Simulation summary

crystal, system, theory, remark, result
(101) surface of α-cristobalite SiO2 with a single-silanol density of 4.9 nm⁻², "C atom (in C4H11N2, which has no bond to the surface; bonded to 3 H and C) of reacted N,N'-dimethylacetamidine (turned into C4H11N2 (with H from the slab, with no bond to the surface)), surface concentration Γ = 0.61 nm⁻²", r2SCAN ΔSCF on r2SCAN+rVV10 geometries, not checked against measurements; other products may be lower, core-level C 1s binding-energy shift (relative to C bonded to 3 H and C in gaseous HMe-amd) 0.73 eV; initial-state part of the C 1s shift (relative to C bonded to 3 H and C in gaseous HMe-amd) 1.36 eV; final-state (screening) part of the C 1s shift (relative to C bonded to 3 H and C in gaseous HMe-amd) -0.63 eV
the aqueous cleavage of the Si-Ge bond of Si(OSiH3)3-GeH3 (a cluster model of SiGe under its native oxide) by F⁻, "3 further explicit waters, etchant at 1 mol/L, associative path", ωB97M-V/SMD//B3LYP-D4, "this method missed its lab check; the change with temperature is unreliable; rough, as its top isn't a saddle; ωB97M-V's barriers for Ge and SiGe are far above those from measured etch rates", "largest free energy barrier at 80 °C measured from the reactants or any preceding minimum 54.0 kJ/mol; log10 k (Eyring, per bond, k in s⁻¹, 80 °C, 1 M etchant) 4.9"
a free-standing (111) film of 5 cation layers cut from monoclinic (P21/c) ZrO2, "at +1.5% biaxial strain, bare", r2SCAN+rVV10, not checked against measurements, "γ_surf (mean of both faces, relative to the equally strained crystal) 1.61 J m⁻²; E − E_bulk(monoclinic P21/c, unstrained) 525.9 meV per cation; total energy of the uncleaved crystal at matching strain relative to that of undeformed monoclinic bulk (space group P21/c) 14.7 meV per cation; absolute vacuum-level difference between the two surfaces 0.00 eV"
isolated neutral Sc–Cr diatomic system, "lowest electronic state found, relative to the separated-atom limit", scalar-relativistic MP2, not checked against measurements, pair interaction energy at an interatomic distance of 0.25 Å 5960.5 eV; pair interaction energy at an interatomic distance of 0.3 Å 3864.0 eV; pair interaction energy at an interatomic distance of 0.35 Å 2587.1 eV; pair interaction energy at an interatomic distance of 0.4 Å 1799.0 eV; pair interaction energy at an interatomic distance of 0.45 Å 1299.4 eV; pair interaction energy at an interatomic distance of 0.5 Å 968.4 eV
rutile SnO2, point defect Fe_Sn, DD-RSH-CAM, this charge state isn't settled, "closest iron–oxygen distance, charge state +2 1.93 Å; magnitude of the Fe displacement from its lattice site for defect charge +2 0.00 Å; closest iron–oxygen distance, charge state +1 1.91 Å; magnitude of the Fe displacement from its lattice site for defect charge +1 0.25 Å; closest iron–oxygen distance, charge state 0 1.94 Å; magnitude of the Fe displacement from its lattice site for defect charge 0 0.15 Å"
gaseous GeCl3(OPh)⁻, "doublet, anion of: trichloro(phenoxy)germane", ωB97X-D3(BJ), -, highest Hirshfeld spin population among the chlorine atoms 0.23; Hirshfeld spin population on the phenoxo ligand 0.04
adsorbed CH3NCH on Sc–Si-terminated ScSi(010) (lattice constants ordered c < a < b), -, rev-vdW-DF2, -, "Bader charge on the adsorbate (net) -1.78 e; adsorbate-induced work function change, one adsorbate per 1.16 nm² -0.04 eV; highest-frequency harmonic mode of the adsorbate 2984 1/cm"
the gas-phase dissociative electron attachment e⁻ + TiCp2Me2 → TiCp2Me⁻ + CH3, -, ωB97M-V//ωB97X-D3(BJ), not checked against measurements, thermodynamic threshold (T = 0 K) 1.27 eV
Si dangling bond (backed by two Ge and one Si) with added Br near the interface of HfO2/SiO2 on Si0.75Ge0.25(001) strained to Si, "lower Si0.75Ge0.25 (001) face against SiO2, interface 4, 0.6 Å into Si0.75Ge0.25", HSE06, "one site in one model; the site was built around H, so may be tight; a lower structure may be missing; not checked against measurements", "Eb(Br) at constant q = 0 (vs. free Br atom, Eb > 0 means bound) 2.21 eV; energy released on binding a free Br atom when EF lies at the top of the Si0.75Ge0.25 valence band 2.21 eV; binding energy with respect to free atomic bromine for a mid-gap Fermi level in Si0.75Ge0.25 (positive means favourable) 2.21 eV; E_bind(Br) (isolated-atom reference, exothermic positive, EF = E_CBM of Si0.75Ge0.25) 1.78 eV"
isolated neutral Cl–Ga diatomic system, "lowest state identified, atoms colliding head-on, vs. initial relative kinetic energy", scalar-relativistic MP2, not checked against measurements, minimum internuclear distance at a collision energy of 1000 eV 0.505 Å; minimum internuclear distance at a collision energy of 3000 eV 0.3345 Å
the reaction AlH(CH3)2F* + IrF5* → Al(CH3)2F* + IrHF5* on Al/Ir-terminated IrAl(110), -, harmonic transition-state theory on r2SCAN+rVV10//rev-vdW-DF2, "the same calculation in rev-vdW-DF2 missed its lab check on barriers; a lower minimum than the products' lies just after the saddle; only an estimate, as no saddle converged", log10 of the reverse reaction rate per site in s⁻¹ at unit coverages and 300 °C 13.1
tetragonal (P42/nmc) HfO2 with Al on 12.5% of the cation sites and compensating vacancies on 3.12% of the O sites, "clamped to the polar phase's (111) plane at -2% biaxial strain, in its own lowest orientation, one quasi-random Hf28Al4O62 cell", PBEsol, "not checked against measurements; the tetragonal cell is distorted, and is tetragonal only on average", calculated energy gap (counting any defect levels) 4.14 eV